Relaxed structures from a DFT study of these cases:
- N on O's site with added F near the interface of amorphous HfO2 on amorphous In2O3
- N on O's site near the interface of amorphous HfO2 on amorphous In2O3

They can include metastable forms and reference structures, such as a clean host or a free molecule. Learned potentials proposed many of the starting structures, and made any amorphous part.

A periodic cell (FHf40In52NO157, charge +4), relaxed in r2SCAN:
251
Lattice="11 0 0 0 11 0 0 0 26.2338" pbc="T T T"
O 10.917 9.513 0.022
Hf 5.586 5.514 0.349
O 9.549 7.213 0.341
Hf 7.751 8.16 0.267
O 5.834 9.481 0.263
O 10.989 4.581 0.433
O 1.075 0.86 0.54
O 3.891 6.483 0.487
In 9.834 0.241 0.633
O 7.739 0.88 0.721
In 1.791 5.724 0.699
O 2.739 3.719 0.977
O 2.807 9.728 1.093
In 5.729 0.366 1.381
In 0.785 2.901 1.366
In 4.287 8.314 1.415
O 3.788 1.31 1.562
O 6.517 7.193 1.642
O 8.667 9.402 1.688
O 9.923 2.003 1.853
In 10.741 8.388 1.934
In 7.947 2.872 2.031
O 5.557 4.637 2.109
O 1.562 7.361 2.113
In 2.142 0.19 2.436
O 6.102 2.053 2.606
In 4.174 3.099 2.686
O 1.042 4.862 2.879
O 8.217 4.7 3.123
O 0.202 10.252 3.084
O 5.615 10.187 3.21
O 1.395 2.007 3.267
In 7.478 9.203 3.343
In 6.453 5.982 3.446
O 4.269 7.514 3.397
In 10.142 5.379 3.564
O 10.001 7.489 3.733
In 2.357 6.5 3.834
In 10.315 1.436 3.873
O 8.274 1.953 4.037
O 3.49 4.554 4.18
In 6.336 0.978 4.507
O 7.126 7.604 4.522
O 2.694 10.577 4.455
O 4.333 2.031 4.599
In 1.562 3.662 4.639
O 10.428 3.463 4.692
In 4.238 9.081 4.824
O 7.849 10.433 4.959
In 0.812 9.646 5.06
O 2.233 8.091 5.335
In 8.288 3.626 5.359
O 6.372 5.054 5.38
O 1.277 5.626 5.6
In 8.939 7.548 5.637
O 10.694 0.495 5.679
O 9.212 5.522 5.667
In 4.779 3.753 5.781
In 3.188 0.915 6.054
O 6.693 2.453 6.121
O 5.114 10.738 6.122
O 1.804 2.626 6.449
O 10.35 8.912 6.467
O 4.599 7.951 6.626
In 8.965 10.591 6.641
In 10.728 4.966 6.989
In 6.009 6.398 7.007
In 2.589 6.764 7.048
O 7.554 7.938 7.189
O 4.168 5.23 7.285
O 4.211 2.35 7.377
O 9.638 3.107 7.381
In 0.29 1.57 7.495
O 1.886 10.919 7.483
In 6.007 1.369 7.723
In 5.731 9.384 7.793
O 7.406 10.799 8.095
O 1.494 5.049 8.179
O 10.053 6.562 8.284
O 10.101 0.048 8.392
In 2.856 3.562 8.371
O 7.252 5.249 8.518
In 0.225 9.154 8.514
O 1.691 7.694 8.719
O 4.717 0.002 8.93
In 8.203 7.186 9.079
O 5.891 7.793 9.134
In 8.599 3.46 9.217
O 1.433 2.149 9.319
In 2.655 0.347 9.448
O 6.635 2.488 9.416
In 0.548 6.043 9.741
O 9.452 8.823 9.846
O 10.244 4.368 10.012
In 5.908 4.612 9.961
In 8.638 10.809 10.011
O 4.039 3.78 10.085
O 1.186 10.106 10.234
O 9.229 1.806 10.614
In 5.583 1.032 10.675
O 6.625 10.181 10.906
In 0.288 2.861 11.033
In 5.767 8.171 11.141
O 3.617 1.025 11.22
O 7.5 4.323 11.334
O 7.672 7.213 11.255
O 1.474 4.761 11.397
O 5.187 6.066 11.38
O 0.236 7.148 11.504
In 3.473 4.934 11.727
In 1.365 8.909 11.803
O 3.308 7.812 12.004
In 9.369 8.179 11.991
O 8.872 10.261 12.209
In 8.261 2.691 12.357
O 6.518 1.491 12.483
O 1.057 1.766 12.743
O 10.172 3.671 12.823
In 7.357 5.762 12.857
In 3.134 1.948 12.958
In 0.042 5.529 13.001
F 2.554 10.12 13.04
In 6.954 10.565 13.115
O 4.276 3.698 13.23
N 3.378 7.446 13.209
O 5.698 8.889 13.204
O 2.756 6.388 13.448
O 10.996 8.905 13.393
O 9.187 6.657 13.505
In 10.107 10.771 13.786
O 9.222 1.644 13.963
O 7.266 3.766 14.21
O 1.488 4.093 14.234
O 5.646 6.113 14.179
Hf 0.178 2.636 14.517
O 3.749 1.048 14.714
Hf 5.358 4.203 14.913
O 0.506 6.36 14.918
Hf 5.009 8 14.889
O 8.943 9.359 14.933
O 0.498 0.545 15.106
In 2.301 10.561 15.076
O 6.994 0.388 15.167
Hf 10.479 8.033 15.387
Hf 8.046 2.332 15.584
O 9.756 3.677 15.624
Hf 2.228 5.449 15.584
O 1.356 8.768 15.603
O 3.605 3.959 15.942
O 6.634 8.271 15.89
O 4.064 9.628 15.863
O 3.49 7.042 16.065
Hf 5.083 0.631 16.218
O 5.989 2.583 16.259
O 9.271 0.948 16.498
O 1.04 2.4 16.536
O 9.234 6.638 16.592
O 6.084 5.319 16.673
Hf 8.207 10.241 16.652
O 10.287 9.63 17.148
Hf 7.27 7.007 17.249
Hf 9.495 4.704 17.321
Hf 2.479 8.45 17.268
Hf 0.191 0.716 17.415
O 1.724 5.018 17.404
O 6.163 10.44 17.425
O 8.143 3.187 17.486
O 1.838 10.439 17.58
O 3.851 1.192 17.668
Hf 2.652 3.062 17.685
O 0.847 7.462 17.999
O 8.217 8.609 18.042
Hf 6.391 3.967 18.097
O 4.494 3.526 18.523
O 7.846 5.452 18.521
O 8.19 10.903 18.73
O 10.698 4.424 18.8
O 1.605 1.607 18.922
Hf 10.217 8.483 18.938
O 10.202 1.553 19.029
O 6.143 7.622 18.998
O 3.308 9.044 19.026
Hf 6.66 9.667 19.204
Hf 3.056 0.126 19.355
Hf 1.319 5.799 19.389
O 3.214 6.357 19.526
O 2.227 3.862 19.612
O 9.109 7.199 20.005
Hf 0.32 2.909 20.138
O 5.009 10.502 20.063
O 6.167 4.47 20.178
O 10.49 9.949 20.198
Hf 8.982 0.661 20.41
Hf 7.237 6.36 20.441
Hf 4.201 3.616 20.532
O 0.546 7.524 20.511
Hf 4.015 7.799 20.507
O 7.226 1.821 20.64
O 3.823 1.644 20.712
O 0.404 4.926 21.146
O 7.319 10.195 21.079
O 1.998 10.723 21.146
O 9.656 2.482 21.344
O 8.584 5.072 21.342
O 5.557 7.014 21.435
Hf 5.729 0.735 21.632
Hf 0.896 9.134 21.784
O 1.197 2.457 21.946
Hf 7.505 3.485 21.878
O 3.303 4.727 21.913
Hf 9.997 6.505 21.897
O 2.777 8.098 21.999
O 7.902 7.511 22.127
O 5.424 2.818 22.235
O 9.399 0.121 22.373
O 10.072 8.522 22.649
O 4.285 10.92 22.748
Hf 2.543 1.067 22.814
Hf 8.153 9.569 22.911
Hf 1.424 4.424 22.995
O 6.459 4.936 23
O 0.8 6.476 23.092
Hf 10.291 1.765 23.297
O 6.842 0.384 23.478
Hf 6.45 6.92 23.467
O 8.285 2.878 23.579
Hf 4.49 4.42 23.592
O 6.21 8.929 23.619
O 0.871 0.557 23.764
O 3.039 2.837 23.773
O 4.554 6.486 23.891
O 1.191 9.02 23.853
O 10.873 3.627 23.984
O 9.403 6.25 23.963
Hf 2.617 7.294 24.035
O 2.578 5.213 24.46
Hf 5.035 10.31 24.578
Hf 10.498 7.881 24.754
O 8.612 9.007 24.825
O 3.166 0.48 24.862
O 3.537 8.937 24.911
O 9.395 1.112 25.002
Hf 7.462 1.785 25.116
In 9.462 4.647 25.29
O 6.918 6.578 25.42
O 5.063 3.92 25.47
O 5.514 1.148 25.564
O 1.274 7.281 25.612
Hf 1.809 10.148 25.558
In 3.597 2.295 25.86
O 7.869 3.598 26.2

A periodic cell (FHf40In52NO157, charge +4), relaxed in r2SCAN:
251
Lattice="11 0 0 0 11 0 0 0 26.2338" pbc="T T T"
Hf 7.719 8.108 0.24
Hf 5.688 5.404 0.345
O 9.54 7.151 0.286
O 5.796 9.408 0.306
O 10.971 4.59 0.442
O 3.964 6.346 0.495
O 1.035 0.85 0.55
In 1.839 5.662 0.551
In 9.799 0.219 0.656
O 7.705 0.885 0.755
O 2.717 3.663 0.987
O 2.74 9.721 1.076
In 4.142 8.237 1.283
In 5.714 0.301 1.411
In 0.752 2.894 1.358
O 3.79 1.273 1.594
O 6.636 7.041 1.615
O 8.666 9.366 1.655
O 9.892 2.003 1.885
In 10.786 8.319 1.851
In 7.905 2.848 2.045
O 1.633 7.289 2.021
O 5.63 4.542 2.127
In 2.117 0.183 2.42
O 6.106 1.976 2.665
In 4.205 3.058 2.694
O 1.032 4.815 2.892
O 0.214 10.194 3.027
O 8.226 4.654 3.175
O 1.376 1.99 3.267
O 4.319 7.476 3.304
In 7.517 9.203 3.328
O 5.651 10.184 3.295
In 6.418 5.981 3.45
In 10.15 5.364 3.556
O 10.089 7.481 3.711
In 2.402 6.447 3.752
In 10.323 1.48 3.903
O 8.283 1.948 4.103
O 3.541 4.53 4.161
O 7.178 7.594 4.491
O 2.728 10.575 4.458
In 6.369 0.958 4.578
In 1.612 3.64 4.614
O 4.369 2.02 4.658
In 4.269 9.055 4.734
O 10.461 3.473 4.812
In 0.831 9.592 4.958
O 7.889 10.388 4.999
O 2.276 8.066 5.24
In 8.247 3.677 5.337
O 6.377 5.052 5.401
O 1.353 5.62 5.563
In 8.983 7.572 5.6
O 10.793 0.498 5.659
O 9.219 5.545 5.656
In 4.797 3.722 5.825
In 3.245 0.888 6.082
O 6.723 2.456 6.209
O 5.177 10.765 6.191
O 1.921 2.627 6.417
O 10.417 8.922 6.444
O 4.652 7.936 6.524
In 9.06 10.62 6.62
In 10.796 4.941 6.89
In 2.652 6.76 6.963
In 6.033 6.378 7.06
O 7.594 7.941 7.173
O 4.201 5.212 7.277
In 0.394 1.673 7.461
O 4.244 2.31 7.518
O 9.746 3.149 7.506
O 1.981 10.926 7.555
In 5.803 9.372 7.711
In 6.081 1.399 7.863
O 1.544 5.037 8.137
O 10.144 6.501 8.203
O 7.527 10.812 8.187
O 10.265 0.13 8.299
In 0.435 9.271 8.424
In 2.977 3.647 8.477
O 7.286 5.237 8.599
O 1.804 7.729 8.644
In 8.358 7.174 8.987
O 5.812 7.713 8.994
O 4.869 10.919 9.07
O 1.516 2.228 9.34
In 8.712 3.612 9.3
In 2.756 0.425 9.478
O 6.694 2.457 9.579
In 0.67 6.113 9.657
O 9.568 8.889 9.672
In 8.932 10.978 9.881
In 5.979 4.528 10.101
O 4.011 4.134 10.209
O 10.333 4.558 10.203
O 1.247 10.182 10.245
O 9.402 1.94 10.603
In 5.648 0.837 10.854
In 0.379 2.961 11.034
In 5.827 7.996 10.974
O 7.809 7.242 11.107
O 3.654 1.162 11.23
O 7.674 4.375 11.345
O 0.335 7.224 11.394
O 1.632 4.869 11.539
O 6.284 9.901 11.583
O 5.448 6.026 11.69
O 3.53 8.121 11.808
In 9.472 8.284 11.793
In 1.49 8.901 11.755
O 9.048 10.394 11.932
In 3.601 5.062 12.1
In 8.325 2.736 12.404
O 6.764 1.391 12.453
O 0.924 1.67 12.69
In 7.484 5.835 12.849
O 10.207 3.7 12.905
In 0.07 5.568 12.867
In 3.046 1.921 13.028
N 3.822 8.289 13.037
F 2.378 10.317 13.061
In 10.534 0.07 13.249
O 4.407 3.492 13.229
O 5.045 8.372 13.237
O 0.002 9.036 13.267
In 7.363 10.567 13.283
O 9.323 6.811 13.371
O 9.185 1.559 13.972
O 7.203 3.719 14.238
O 1.563 3.918 14.249
O 3.819 5.944 14.261
Hf 0.108 2.657 14.605
O 6.386 6.264 14.589
O 8.662 9.356 14.631
O 0.656 6.414 14.684
O 3.622 1.012 14.763
Hf 5.271 4.296 14.901
O 0.417 0.557 15.093
Hf 10.399 8.046 15.106
O 6.867 0.402 15.164
In 2.2 10.52 15.223
Hf 4.623 7.722 15.306
Hf 2.23 5.392 15.548
Hf 7.937 2.279 15.606
O 1.276 8.697 15.606
O 9.676 3.607 15.668
O 3.97 9.589 15.889
O 3.537 3.856 16.021
O 6.311 8.444 15.955
Hf 4.977 0.662 16.246
O 9.243 6.475 16.22
O 5.879 2.617 16.251
Hf 8.073 10.086 16.513
O 9.096 0.858 16.579
O 0.877 2.394 16.614
Hf 7.288 6.808 16.563
O 3.255 7.021 16.577
O 5.709 5.409 16.746
O 10.048 9.336 16.836
Hf 9.434 4.689 17.337
Hf 0.025 0.771 17.438
O 1.542 4.963 17.377
O 8.017 3.237 17.476
Hf 2.095 8.413 17.48
O 6.244 10.689 17.501
O 1.573 10.427 17.617
O 3.673 1.125 17.659
Hf 2.536 3.078 17.715
O 7.896 8.341 17.797
Hf 6.236 4.01 18.059
O 0.519 7.407 18.118
O 7.7 5.605 18.275
O 4.397 3.425 18.564
Hf 9.861 8.6 18.839
O 8.485 10.373 18.795
O 10.544 4.396 18.884
O 1.464 1.598 18.971
O 10.04 1.564 19.05
O 3.051 9.046 19.172
Hf 6.565 9.638 19.162
O 5.817 7.801 19.301
Hf 2.924 0.125 19.41
Hf 1.155 5.765 19.439
O 3.06 6.325 19.501
O 2.12 3.851 19.651
O 9.005 7.224 19.953
O 4.939 10.602 19.962
O 6.119 4.462 20.095
Hf 0.22 2.877 20.192
O 10.541 9.898 20.19
Hf 7.122 6.394 20.289
Hf 8.916 0.583 20.449
Hf 3.995 7.675 20.48
O 7.189 1.771 20.595
Hf 4.107 3.607 20.558
O 0.473 7.377 20.638
O 3.683 1.643 20.767
O 7.212 10.204 21.054
O 0.287 4.857 21.217
O 1.92 10.728 21.22
O 8.437 5.094 21.275
O 9.566 2.444 21.377
O 5.439 6.693 21.481
Hf 5.637 0.724 21.582
Hf 0.841 9.063 21.724
Hf 7.45 3.462 21.857
Hf 9.892 6.489 21.875
O 1.086 2.42 22.015
O 3.198 4.689 21.962
O 7.778 7.538 22.036
O 2.762 8.054 22.011
O 5.37 2.806 22.161
O 9.341 0.077 22.374
O 10.003 8.488 22.623
O 4.243 10.887 22.742
Hf 2.468 1.03 22.844
Hf 8.058 9.524 22.91
Hf 1.328 4.397 23.049
O 6.429 4.798 23.14
O 0.681 6.432 23.187
Hf 10.221 1.743 23.326
Hf 6.417 6.817 23.402
O 6.776 0.328 23.49
O 8.21 2.794 23.553
Hf 4.428 4.385 23.627
O 6.15 8.846 23.634
O 2.982 2.808 23.807
O 1.145 9.013 23.806
O 0.812 0.561 23.862
O 9.267 6.237 23.914
O 4.511 6.433 23.918
O 10.774 3.604 24.041
Hf 2.594 7.29 23.991
O 2.503 5.198 24.52
Hf 5.008 10.275 24.558
Hf 10.471 7.844 24.695
O 8.583 8.976 24.799
O 3.142 0.429 24.862
O 3.502 8.888 24.937
O 9.324 1.087 25.033
Hf 7.404 1.764 25.119
In 9.405 4.708 25.336
O 6.9 6.547 25.38
O 5.025 3.832 25.486
Hf 1.739 10.12 25.52
O 5.485 1.075 25.595
O 1.27 7.333 25.605
In 3.561 2.232 25.877
O 7.791 3.633 26.216
O 10.865 9.494 26.23

A periodic cell (FHf40In52NO157, charge +4), relaxed in r2SCAN:
251
Lattice="11 0 0 0 11 0 0 0 26.2338" pbc="T T T"
O 10.91 9.513 0.021
O 9.537 7.208 0.333
Hf 7.74 8.159 0.268
O 5.817 9.476 0.256
Hf 5.585 5.511 0.35
O 1.07 0.862 0.528
O 10.975 4.58 0.451
O 3.885 6.478 0.471
In 9.818 0.236 0.624
O 7.729 0.874 0.709
In 1.781 5.723 0.71
O 2.731 3.719 0.967
O 2.796 9.738 1.077
In 5.721 0.362 1.374
In 0.781 2.893 1.363
In 4.261 8.31 1.398
O 3.781 1.311 1.554
O 6.523 7.179 1.637
O 8.666 9.401 1.683
O 9.92 1.991 1.844
In 10.745 8.391 1.937
In 7.95 2.873 2.033
O 5.549 4.635 2.108
O 1.571 7.369 2.111
In 2.138 0.187 2.434
O 6.102 2.052 2.591
In 4.17 3.094 2.685
O 1.059 4.871 2.883
O 8.223 4.701 3.117
O 0.208 10.247 3.096
O 5.624 10.184 3.203
O 1.399 2.006 3.261
In 7.484 9.197 3.343
In 6.461 5.974 3.443
O 4.269 7.51 3.375
In 10.15 5.365 3.561
O 9.989 7.47 3.713
In 2.361 6.496 3.836
In 10.315 1.417 3.865
O 8.279 1.953 4.026
O 3.494 4.547 4.186
O 2.708 10.573 4.444
In 6.35 0.977 4.487
O 7.127 7.6 4.523
O 4.344 2.025 4.59
In 1.562 3.656 4.648
O 10.431 3.448 4.664
In 4.249 9.075 4.801
O 7.868 10.432 4.949
In 0.835 9.653 5.087
O 2.243 8.083 5.328
In 8.316 3.616 5.375
O 6.393 5.045 5.371
O 1.29 5.613 5.618
In 8.949 7.533 5.621
O 10.695 0.486 5.676
O 9.248 5.511 5.69
In 4.798 3.745 5.775
In 3.205 0.908 6.045
O 6.709 2.444 6.104
O 5.136 10.729 6.101
O 1.811 2.612 6.452
O 10.358 8.888 6.462
O 4.618 7.929 6.58
In 8.974 10.561 6.641
In 10.755 4.977 7.041
In 6.03 6.384 7.003
In 2.623 6.753 7.045
O 7.58 7.92 7.195
O 4.205 5.207 7.296
O 4.235 2.335 7.361
O 9.669 3.099 7.38
O 1.893 10.895 7.446
In 0.299 1.542 7.495
In 6.02 1.318 7.672
In 5.733 9.346 7.776
O 7.409 10.752 8.094
O 1.547 5.048 8.198
O 10.123 6.59 8.33
O 10.109 0.015 8.385
In 2.865 3.521 8.364
O 7.312 5.212 8.467
In 0.194 9.085 8.544
O 1.731 7.696 8.703
O 4.705 10.956 8.877
In 8.236 7.148 9.069
O 5.827 7.708 9.074
In 8.659 3.421 9.241
O 1.464 2.103 9.318
In 2.635 0.255 9.425
O 6.671 2.416 9.363
In 0.639 6.052 9.785
In 5.949 4.513 9.854
O 9.444 8.813 9.865
O 10.345 4.34 9.966
In 8.642 10.777 10.015
O 4.08 3.699 10.072
O 1.15 10.067 10.263
In 5.59 0.979 10.602
O 9.267 1.752 10.612
O 6.587 10.107 10.878
In 0.356 2.861 11.035
In 5.738 8.092 11.071
O 3.635 0.912 11.177
O 7.59 4.224 11.214
O 7.667 7.204 11.179
O 1.556 4.805 11.437
O 5.378 5.902 11.39
O 0.219 7.153 11.541
O 3.184 7.761 11.524
In 3.591 4.806 11.76
In 1.341 8.95 11.911
In 9.334 8.136 12.011
In 8.267 2.624 12.332
O 8.786 10.204 12.261
O 6.502 1.436 12.429
N 3.189 6.935 12.48
O 1.114 1.78 12.745
In 7.245 5.682 12.72
O 10.194 3.627 12.786
In 3.184 1.796 12.924
In 10.969 5.522 13.009
O 5.513 8.813 13.139
F 2.599 10.143 13.087
In 6.828 10.493 13.08
O 4.279 3.558 13.255
O 9.065 6.538 13.418
O 2.607 7.287 13.519
O 10.933 8.897 13.467
In 9.991 10.729 13.858
O 9.226 1.644 13.96
O 7.218 3.744 14.163
O 1.458 4.153 14.219
O 5.444 6.051 14.154
Hf 0.195 2.627 14.484
O 3.747 1.012 14.737
Hf 5.311 4.167 14.925
O 0.439 6.381 14.921
Hf 4.898 7.929 14.869
O 8.893 9.291 15.013
O 6.973 0.368 15.136
O 0.465 0.524 15.094
In 2.274 10.553 15.125
Hf 10.49 8.057 15.483
Hf 8.031 2.345 15.554
O 9.749 3.672 15.595
Hf 2.161 5.481 15.59
O 1.355 8.771 15.679
O 6.511 8.172 15.839
O 4.019 9.593 15.904
O 3.553 3.984 15.95
O 3.443 7.018 16.124
Hf 5.07 0.61 16.229
O 5.975 2.558 16.267
O 9.249 0.963 16.49
O 1.044 2.381 16.508
O 9.206 6.633 16.596
O 6.074 5.291 16.658
Hf 8.182 10.271 16.671
Hf 7.24 7 17.235
O 10.274 9.675 17.184
Hf 9.483 4.703 17.293
Hf 2.486 8.444 17.335
Hf 0.175 0.723 17.423
O 1.609 5 17.367
O 6.155 10.403 17.403
O 8.132 3.194 17.458
O 1.815 10.43 17.647
O 3.821 1.199 17.656
Hf 2.629 3.073 17.67
O 0.783 7.474 17.987
O 8.188 8.612 18.009
Hf 6.379 3.958 18.094
O 4.473 3.522 18.521
O 7.821 5.451 18.511
O 8.161 10.899 18.745
O 10.642 4.422 18.813
O 1.582 1.632 18.918
O 10.179 1.55 19.03
O 6.124 7.62 18.991
Hf 10.18 8.507 18.953
O 3.352 9.073 19.075
Hf 6.628 9.668 19.211
Hf 3.043 0.154 19.367
Hf 1.244 5.802 19.373
O 3.139 6.396 19.409
O 2.197 3.894 19.592
O 9.076 7.213 20
O 5.034 10.648 19.994
Hf 0.296 2.914 20.136
O 6.142 4.476 20.172
O 10.457 9.961 20.226
Hf 8.96 0.667 20.421
Hf 7.213 6.362 20.431
Hf 4.174 3.628 20.527
O 0.516 7.537 20.507
Hf 3.96 7.74 20.506
O 7.217 1.838 20.64
O 3.753 1.675 20.755
O 0.379 4.938 21.142
O 7.287 10.196 21.086
O 1.975 10.726 21.144
O 9.64 2.488 21.344
O 8.566 5.08 21.333
O 5.532 7.016 21.423
Hf 5.714 0.763 21.633
Hf 0.869 9.144 21.791
O 1.175 2.473 21.943
Hf 7.49 3.497 21.88
O 3.291 4.773 21.887
Hf 9.967 6.516 21.904
O 2.739 8.083 21.995
O 7.879 7.515 22.123
O 5.407 2.832 22.227
O 9.37 0.135 22.383
O 10.048 8.529 22.653
O 4.273 10.911 22.727
Hf 2.536 1.078 22.797
Hf 8.13 9.577 22.916
Hf 1.404 4.434 22.988
O 6.44 4.947 22.993
O 0.771 6.481 23.095
Hf 10.279 1.777 23.297
O 6.824 0.393 23.481
Hf 6.431 6.927 23.464
O 8.268 2.887 23.577
Hf 4.47 4.436 23.585
O 6.194 8.935 23.618
O 0.857 0.562 23.746
O 3.027 2.853 23.751
O 4.533 6.501 23.878
O 1.171 9.023 23.856
O 10.859 3.641 23.986
O 9.377 6.254 23.961
Hf 2.596 7.299 24.04
O 2.565 5.217 24.447
Hf 5.021 10.318 24.57
O 3.157 0.495 24.841
Hf 10.482 7.883 24.757
O 8.598 9.015 24.828
O 3.518 8.947 24.903
O 9.387 1.128 25.002
Hf 7.449 1.794 25.116
In 9.453 4.662 25.304
O 6.902 6.583 25.412
O 5.055 3.926 25.454
Hf 1.795 10.167 25.548
O 5.501 1.153 25.561
O 1.255 7.269 25.613
In 3.592 2.302 25.851
O 7.855 3.607 26.203

A periodic cell (FHf40In52NO157, charge +3, net moment 1 μB), relaxed in r2SCAN:
251
Lattice="11 0 0 0 11 0 0 0 26.2338" pbc="T T T"
O 10.897 9.51 0.038
O 9.527 7.209 0.348
Hf 7.731 8.157 0.268
O 5.817 9.473 0.273
O 10.98 4.566 0.414
Hf 5.602 5.485 0.354
O 1.058 0.849 0.549
O 3.902 6.454 0.483
In 9.81 0.236 0.635
O 7.715 0.882 0.721
In 1.788 5.703 0.663
O 2.726 3.704 0.982
O 2.792 9.702 1.113
In 5.712 0.352 1.392
In 0.765 2.9 1.384
In 4.281 8.289 1.406
O 3.769 1.293 1.569
O 6.519 7.169 1.646
O 8.647 9.402 1.69
O 9.903 1.994 1.86
In 10.725 8.368 1.94
In 7.927 2.864 2.04
O 5.551 4.615 2.118
O 1.538 7.319 2.102
In 2.124 0.174 2.446
O 6.085 2.035 2.615
In 4.161 3.08 2.689
O 1.017 4.816 2.866
O 8.213 4.691 3.114
O 0.192 10.226 3.089
O 5.608 10.168 3.218
O 1.375 1.983 3.274
O 4.259 7.494 3.387
In 7.472 9.18 3.351
In 6.454 5.959 3.453
In 10.135 5.362 3.581
O 9.972 7.473 3.732
In 2.349 6.47 3.814
In 10.294 1.417 3.878
O 8.254 1.941 4.042
O 3.473 4.533 4.176
In 6.322 0.954 4.516
O 7.109 7.587 4.532
O 2.685 10.555 4.457
O 4.317 2.007 4.601
In 1.546 3.639 4.641
O 10.411 3.438 4.701
In 4.232 9.056 4.821
O 7.846 10.419 4.958
In 0.804 9.627 5.068
O 2.225 8.066 5.309
In 8.275 3.597 5.386
O 6.366 5.022 5.379
O 1.234 5.612 5.564
O 10.679 0.47 5.674
O 9.194 5.501 5.662
In 8.925 7.527 5.651
In 4.769 3.723 5.781
In 3.179 0.886 6.061
O 6.675 2.419 6.132
O 5.101 10.709 6.127
O 1.798 2.592 6.437
O 10.337 8.891 6.468
O 4.588 7.924 6.62
In 8.949 10.565 6.649
In 10.704 4.938 6.99
In 5.993 6.365 7.017
In 2.578 6.739 7.013
O 7.533 7.915 7.193
O 4.152 5.204 7.253
O 4.2 2.318 7.382
O 9.61 3.075 7.36
In 0.281 1.549 7.483
O 1.865 10.874 7.472
In 5.99 1.33 7.734
In 5.712 9.339 7.817
O 1.504 5.026 8.121
O 7.384 10.758 8.097
O 10.032 6.521 8.283
O 10.081 0.048 8.385
In 2.856 3.541 8.38
O 7.261 5.206 8.481
In 0.232 9.162 8.515
O 1.673 7.676 8.66
O 4.696 10.96 8.934
In 8.181 7.154 9.08
O 5.867 7.727 9.142
In 8.624 3.42 9.233
O 1.445 2.11 9.287
O 6.647 2.422 9.428
In 2.64 0.306 9.451
In 0.584 6.015 9.697
O 9.436 8.822 9.793
O 10.319 4.303 9.937
In 5.965 4.538 9.951
In 8.608 10.789 10.017
O 4.068 3.792 10.054
O 1.167 10.082 10.245
O 9.253 1.764 10.61
In 5.571 0.974 10.695
O 6.601 10.12 10.905
In 0.317 2.807 11.014
O 3.599 1.044 11.208
O 7.697 7.228 11.247
In 5.679 8.09 11.162
O 7.637 4.282 11.262
O 1.535 4.673 11.325
O 5.393 5.922 11.449
O 0.258 7.117 11.44
O 3.372 7.878 11.716
In 3.556 4.854 11.766
In 1.503 8.859 11.799
In 9.421 8.19 11.893
O 8.853 10.242 12.232
In 8.288 2.649 12.353
O 6.545 1.442 12.478
N 3.074 6.829 12.533
O 1.029 1.716 12.732
O 10.203 3.667 12.803
In 7.334 5.747 12.787
In 0.157 5.471 12.861
In 3.103 1.887 12.994
F 2.534 10.184 13.075
In 6.935 10.506 13.128
O 4.338 3.591 13.228
O 5.645 8.855 13.21
O 0.009 8.899 13.287
O 9.239 6.719 13.499
O 3.093 7.121 13.817
In 10.146 10.758 13.775
O 9.251 1.637 13.958
O 7.302 3.768 14.156
O 1.617 4.053 14.161
O 5.661 6.066 14.192
Hf 0.219 2.663 14.505
O 3.704 1.033 14.765
O 0.573 6.251 14.776
Hf 5.391 4.174 14.892
Hf 4.906 7.944 14.863
O 9.029 9.386 15.033
O 0.49 0.575 15.116
Hf 10.354 7.798 15.1
In 2.241 10.502 15.122
O 7.009 0.38 15.173
Hf 2.305 5.496 15.538
Hf 8.059 2.34 15.553
O 9.776 3.693 15.602
O 1.138 8.715 15.659
O 6.56 8.213 15.85
O 4.029 9.608 15.841
O 3.636 3.992 15.931
Hf 5.078 0.604 16.208
O 6.007 2.572 16.238
O 3.488 7.058 16.262
O 9.274 1.026 16.511
O 1.071 2.47 16.505
O 9.204 6.6 16.486
O 6.108 5.302 16.666
Hf 8.263 10.299 16.705
Hf 7.251 7.015 17.207
Hf 9.5 4.705 17.303
Hf 2.362 8.453 17.265
Hf 0.191 0.771 17.427
O 1.737 5.073 17.356
O 10.28 9.899 17.436
O 6.161 10.408 17.423
O 8.153 3.204 17.465
O 1.882 10.51 17.485
O 3.9 1.214 17.69
Hf 2.659 3.108 17.652
O 8.245 8.609 18.006
Hf 6.406 3.975 18.092
O 0.777 7.463 18.08
O 4.497 3.571 18.511
O 7.86 5.469 18.515
O 10.71 4.434 18.786
O 8.135 10.936 18.775
O 1.605 1.629 18.911
O 6.154 7.617 18.967
Hf 10.202 8.544 18.984
O 3.159 9.058 19.041
O 10.193 1.571 19.062
Hf 6.65 9.649 19.2
Hf 3.047 0.141 19.316
Hf 1.311 5.831 19.397
O 2.224 3.885 19.589
O 3.189 6.396 19.602
O 9.078 7.238 20.028
Hf 0.317 2.931 20.136
O 4.963 10.385 20.096
O 6.168 4.477 20.183
O 10.448 9.973 20.317
Hf 8.972 0.674 20.439
Hf 7.225 6.375 20.427
Hf 4.197 3.624 20.516
Hf 3.991 7.885 20.521
O 0.52 7.553 20.571
O 3.872 1.636 20.661
O 7.208 1.83 20.664
O 0.389 4.944 21.146
O 7.289 10.201 21.097
O 1.99 10.758 21.147
O 8.569 5.088 21.349
O 9.649 2.499 21.364
O 5.548 7.06 21.413
Hf 5.712 0.721 21.624
Hf 0.871 9.176 21.81
O 1.206 2.479 21.939
Hf 7.483 3.501 21.884
O 3.28 4.702 21.919
Hf 9.978 6.529 21.903
O 2.767 8.142 22.026
O 7.886 7.517 22.148
O 5.402 2.825 22.244
O 9.338 0.153 22.419
O 10.051 8.538 22.69
Hf 2.515 1.071 22.816
O 4.265 10.937 22.758
Hf 8.13 9.572 22.925
Hf 1.407 4.436 22.994
O 6.433 4.947 23
O 0.788 6.482 23.104
Hf 10.267 1.782 23.308
O 6.808 0.4 23.496
Hf 6.408 6.932 23.452
O 8.258 2.905 23.598
Hf 4.47 4.413 23.589
O 6.188 8.941 23.631
O 0.838 0.558 23.741
O 3.02 2.833 23.792
O 4.514 6.488 23.854
O 1.175 9.03 23.876
O 10.857 3.638 23.98
O 9.397 6.255 23.977
Hf 2.595 7.301 24.033
O 2.554 5.214 24.475
Hf 5.011 10.321 24.583
Hf 10.479 7.886 24.766
O 8.593 9.026 24.846
O 3.132 0.469 24.871
O 3.528 8.93 24.928
O 9.376 1.15 25.025
Hf 7.431 1.795 25.12
In 9.437 4.643 25.289
O 6.886 6.589 25.407
O 5.05 3.91 25.466
O 5.485 1.147 25.582
O 1.263 7.295 25.623
Hf 1.797 10.129 25.586
In 3.573 2.286 25.864
O 7.826 3.621 26.216
